First-principles data

r2SCAN meta-GGA run on CdSe(10-10) covered by Tl finished: interface energy = 0.0941 J/m²